Simulation summary

compound & symmetry & method & high-frequency dielectric constant ε$_∞$ (r2SCAN) \\
\hline
Li$_3$Zr$_3$Rh$_3$Sn$_2$Si & Imm2 & DFT (r2SCAN) & 16.73 \\
SrWSiN$_4$ & P1 & DFT (r2SCAN) & 4.93 \\
Be3TeSe2 & Cc & DFT (r2SCAN) & 6.09 \\
KSi$_3$As$_3$ & Pmn2$_1$ & DFT (r2SCAN) & 7.65 \\
Li2Mg12ScAlO16 & P4/mmm & DFT (r2SCAN) & 3.09 \\
Sr$_2$MgTeO$_6$ & I4/m & DFT (r2SCAN) & 3.46 \\
F₅RbTi & Imma & DFT (r2SCAN) & 2.16 \\
CsRbGa$_2$TaO$_5$(AsO$_4$) & Pm & DFT (r2SCAN) & 3.15 \\
tetragonal LiLuF$_4$ & - & DFT (r2SCAN) & 2.28 \\
Ba$_3$Sc$_4$O$_9$ & R$\bar{3}$ & DFT (r2SCAN) & 4.33 \\
La$_4$As$_2$O$_4$S$_5$ & P1 & DFT (r2SCAN) & 7.00 \\
CsKSb & P6$_3$/mmc & DFT (r2SCAN) & 7.03 \\
LaMg$_2$NbN$_4$ & P3$_1$21 & DFT (r2SCAN) & 5.95 \\
Bi$_2$Ti$_2$O$_7$ & Ima2 & DFT (r2SCAN) & 6.47 \\
TaO2Br & P6/mmm & DFT (r2SCAN) & 3.37 \\
Cd$_2$ZnInGaAs$_2$Se$_2$S & Cm & DFT (r2SCAN) & 8.35 \\